At the LAK on r²SCAN geometries level, a Zn atom (neighbours O at 1.90, 1.97, 2.01 and 2.07 Å; nearest metal Ga at 2.74 Å; 2.32 Å from the defect) at interstitial H (charge 0; as H on metal; nearest metals Zn at 1.8 Å, Zn at 2.3 Å, Zn at 2.4 Å, Ga at 2.7 Å and Ga at 2.8 Å) in amorphous Ga-Zn oxide (Ga:Zn = 1:2) (remark: a learned potential made the glass; the structure isn't a minimum in HSE06; the isotropic part lacks core polarization; this form is never the stable one in HSE06) shows a ⁶⁷Zn Fermi contact coupling constant of -13.0 MHz, a smallest-magnitude principal value of the ⁶⁷Zn hyperfine tensor of -11.0 MHz, a ⁶⁷Zn hyperfine coupling A_yy (intermediate-magnitude principal value) of -13.3 MHz and a ⁶⁷Zn hyperfine coupling A_zz (largest-magnitude principal value) of -14.8 MHz.

At the LAK on r²SCAN geometries level, a Zn atom (neighbours O at 1.91, 1.95 and 2.06 Å; nearest metal Zn at 2.55 Å; 2.67 Å from the defect) with the most spin in its sphere at an O vacancy holding one H (charge 0; as H on metal; the missing O was bonded to 1 Ga and 2 Zn; nearest metals Ga at 1.6 Å, Zn at 2.1 Å, Zn at 2.9 Å, Zn at 3.1 Å and Zn at 3.5 Å) in amorphous gallium zinc oxide with an atomic Ga:Zn ratio of 1:5 (remark: not checked against measurements; a learned potential made the glass; the isotropic part lacks core polarization; this form is never the stable one in HSE06) shows a ⁶⁷Zn Fermi contact coupling constant of 344 MHz, a smallest-magnitude principal value of the ⁶⁷Zn hyperfine tensor of 330 MHz, a ⁶⁷Zn hyperfine coupling A_yy (intermediate-magnitude principal value) of 331 MHz and a ⁶⁷Zn hyperfine coupling A_zz (largest-magnitude principal value) of 369 MHz.

According to HSE06 on r²SCAN geometries, a Zn atom (neighbours O at 1.95, 1.96 and 2.07 Å; nearest metal Ga at 2.96 Å; 2.04 Å from the defect) with the most spin in its sphere at an O vacancy (charge +1; the missing O was bonded to 1 In and 2 Zn; nearest metals Zn at 1.9 Å, Zn at 2.0 Å, In at 2.7 Å, Ga at 3.6 Å and Zn at 3.6 Å) in amorphous InGaZnO4 (cooled at 270 K/ps) (remark: not checked against measurements; a learned potential made the glass; the isotropic part lacks core polarization; this form is never the stable one in HSE06) has a ⁶⁷Zn Fermi contact coupling constant of 296 MHz, a smallest-magnitude principal value of the ⁶⁷Zn hyperfine tensor of 286 MHz, a ⁶⁷Zn hyperfine coupling A_yy (intermediate-magnitude principal value) of 288 MHz and a ⁶⁷Zn hyperfine coupling A_zz (largest-magnitude principal value) of 312 MHz.

According to DFT-r2SCAN, a Zn atom (neighbours O at 1.95, 1.98, 2.04 and 2.05 Å; nearest metal Zn at 2.91 Å; 2.74 Å from the defect) at interstitial H (charge 0; as H on metal; nearest metals Zn at 1.8 Å, Zn at 2.4 Å, Zn at 2.4 Å, Zn at 2.7 Å and Zn at 3.1 Å) in amorphous In-Ga-Zn-O (In:Ga:Zn = 1:1:2) (remark: a learned potential made the glass; the isotropic part lacks core polarization; this form is never the stable one in HSE06) has a ⁶⁷Zn Fermi contact coupling constant of -7.8 MHz, a smallest-magnitude principal value of the ⁶⁷Zn hyperfine tensor of -7.5 MHz, a ⁶⁷Zn hyperfine coupling A_yy (intermediate-magnitude principal value) of -7.7 MHz and a ⁶⁷Zn hyperfine coupling A_zz (largest-magnitude principal value) of -8.0 MHz.

At the LAK on r²SCAN geometries level, a Zn atom (neighbours O at 1.83 and 1.85 Å; nearest metal Ga at 2.61 Å; 2.53 Å from the defect) at an O vacancy holding one H (charge 0; as H on metal; the missing O was bonded to 2 Ga and 1 Zn; nearest metals Ga at 1.8 Å, Zn at 2.0 Å, Ga at 2.4 Å, Zn at 2.5 Å and Zn at 3.1 Å) in amorphous In-Ga-Zn-O (In:Ga:Zn = 1:3:6) (remark: not checked against measurements; a learned potential made the glass; it may ionize in a larger cell; the isotropic part lacks core polarization; this form is never the stable one in HSE06) shows a ⁶⁷Zn Fermi contact coupling constant of 188 MHz, a smallest-magnitude principal value of the ⁶⁷Zn hyperfine tensor of 171 MHz, a ⁶⁷Zn hyperfine coupling A_yy (intermediate-magnitude principal value) of 185 MHz and a ⁶⁷Zn hyperfine coupling A_zz (largest-magnitude principal value) of 209 MHz.

According to DFT-r2SCAN, a Zn atom (neighbours O at 1.92, 1.95, 1.99 and 2.12 Å; nearest metal Ga at 2.87 Å; 2.28 Å from the defect) at an O vacancy holding one H (charge 0; as H on metal; the missing O was bonded to 4 Zn; nearest metals Zn at 1.5 Å, Zn at 2.3 Å, Zn at 2.9 Å, Zn at 3.1 Å and Zn at 3.2 Å) in amorphous In-Ga-Zn-O (In:Ga:Zn = 1:1:4) (remark: not checked against measurements; a learned potential made the glass; it may ionize in a larger cell; the isotropic part lacks core polarization; this form is never the stable one in HSE06) has a ⁶⁷Zn Fermi contact coupling constant of 15.3 MHz, a smallest-magnitude principal value of the ⁶⁷Zn hyperfine tensor of 13.3 MHz, a ⁶⁷Zn hyperfine coupling A_yy (intermediate-magnitude principal value) of 13.8 MHz and a ⁶⁷Zn hyperfine coupling A_zz (largest-magnitude principal value) of 18.8 MHz.

According to DFT-r2SCAN, a Zn atom (neighbours O at 1.88, 1.94 and 2.04 Å; H at 1.68 Å; nearest metal Zn at 2.76 Å; 1.68 Å from the defect) at an O vacancy holding one H (charge 0; as H on metal; the missing O was bonded to 2 Ga and 1 Zn; nearest metals Ga at 1.6 Å, Ga at 2.0 Å, Zn at 2.2 Å, Ga at 3.3 Å and Ga at 3.5 Å) in amorphous gallium zinc oxide with an atomic Ga:Zn ratio of 1:1 (remark: not checked against measurements; a learned potential made the glass; it may ionize in a larger cell; the isotropic part lacks core polarization; this form is never the stable one in HSE06) has a ⁶⁷Zn Fermi contact coupling constant of 58.2 MHz, a smallest-magnitude principal value of the ⁶⁷Zn hyperfine tensor of 53.8 MHz, a ⁶⁷Zn hyperfine coupling A_yy (intermediate-magnitude principal value) of 55.2 MHz and a ⁶⁷Zn hyperfine coupling A_zz (largest-magnitude principal value) of 65.5 MHz.

According to LAK on r²SCAN geometries, a Zn atom (neighbours O at 1.92, 1.97, 2.10 and 2.38 Å; H at 1.78 Å; nearest metal Zn at 2.72 Å; 1.78 Å from the defect) at interstitial H (charge 0; as H on metal; nearest metals Zn at 1.8 Å, Ga at 2.6 Å, Zn at 2.8 Å, In at 2.8 Å and In at 3.1 Å) in amorphous In-Ga-Zn-O (In:Ga:Zn = 4:2:3) (remark: a learned potential made the glass; the structure isn't a minimum in HSE06; the isotropic part lacks core polarization; this form is never the stable one in HSE06) has a ⁶⁷Zn Fermi contact coupling constant of 10.9 MHz, a smallest-magnitude principal value of the ⁶⁷Zn hyperfine tensor of -1.9 MHz, a ⁶⁷Zn hyperfine coupling A_yy (intermediate-magnitude principal value) of 8.0 MHz and a ⁶⁷Zn hyperfine coupling A_zz (largest-magnitude principal value) of 26.6 MHz.